Simulation summary

compound & space group & theory & remark & ΔH$_f$ [eV per atom] & expt. \\
\hline
MnFe$_2$Al & Fm-3m, cubic & PET-OMat-S (machine-learned potential) & not the ground state & -0.2 & - \\
Al$_4$N$_2$PSb & Pm, monoclinic & r²SCAN & - & -0.7 & - \\
ZrN & P-62m, hexagonal & GGA-PBEsol & - & -1.6 & ZrN (Fm-3m): formation enthalpy = -365.3 kJ/mol (298.15 K) \\
BaS2O6 & R3 & optB86b-vdW & doubtful: it includes the strain energy of another functional's geometry & -1.9 & - \\
Sr$_2$Mg$_2$HfScPd$_4$ & C222, orthorhombic & r²SCAN & - & -0.6 & - \\
In$_5$AsSb$_4$ & I-4m2, tetragonal & GGA-PBEsol & - & -0.1 & - \\
Cd$_2$HgZnSe$_2$S$_2$ & Pmm2, orthorhombic & optB88-vdW & doubtful: it includes the strain energy of another functional's geometry & -0.6 & - \\
Ag3LuBr6 & R3 & GGA-PBEsol & - & -1.0 & - \\
SrHgSn & P6$_3$mc, hexagonal & GGA-PBEsol & - & -0.6 & - \\
Nb2V3Zn & Amm2 & HSE & - & 0.0 & - \\
Ta5Ru & Cmmm & optB88-vdW & doubtful: it includes the strain energy of another functional's geometry & -0.2 & - \\
MoNi2Ga & P4/mmm & LDA & - & -0.2 & - \\
AcCuF$_6$ & C2/m, monoclinic & SCAN+rVV10 & doubtful: it includes the strain energy of another functional's geometry & -3.2 & - \\
TaNbMoSi6 & P2 & rev-vdW-DF2 & doubtful: it includes the strain energy of another functional's geometry & -0.4 & - \\
SrCaAg2Cu2Si4 & C222 & LAK & doubtful: it includes the strain energy of another functional's geometry & -0.2 & - \\
InGa$_4$P$_3$As$_2$ & Imm2, orthorhombic & HSE & - & -0.5 & - \\
MgCd$_2$SSe$_2$ & Immm, orthorhombic & r²SCAN & - & -0.9 & - \\
SrAgIn & C2/m & HSE & - & -0.4 & - \\
SiC & P4$_2$/mnm, tetragonal & SevenNet-l3i5 (machine-learned potential) & - & -0.2 & SiC (phase not stated): formation enthalpy = -65.3 kJ/mol, or -0.338 eV/atom (298 K) \\
WCu & P-1 & LDA & doubtful: it includes the strain energy of another functional's geometry & 0.4 & - \\
Li$_2$AgAuZrS$_4$ & I222, orthorhombic & LDA & - & -1.0 & - \\
Cu$_2$TeBr$_6$ & R-3, rhombohedral & HSE06+D3(BJ) & - & -0.5 & - \\
LiTaOsSn & F-43m & PET-OMat-S (machine-learned potential) & - & -0.3 & - \\
HfTaNb$_2$C$_2$ & P3m1, trigonal & GGA-PBEsol & - & -0.6 & - \\
Ti$_5$Ta & P-62m, hexagonal & r²SCAN & - & 0.1 & - \\
Ta$_4$GeSn$_3$ & P-43m, cubic & HSE & - & 1.5 & - \\
CdSc$_2$SeTe$_3$ & P1, triclinic & r²SCAN & - & -1.1 & - \\
LuHfTaO$_6$ & P4$_2$nm, tetragonal & r²SCAN & - & -3.6 & - \\
Hg2SnGeAs4 & I-42m & AM05 & - & 0.0 & - \\
RhPdAs & P4/nmm, tetragonal & r²SCAN & - & -0.5 & - \\
Ti$_6$Zn$_2$C & P-62m, hexagonal & GGA-PBEsol & - & -0.2 & - \\
Au$_2$P$_2$TeSe$_3$ & P1, triclinic & vdW-DF-cx & - & 0.1 & - \\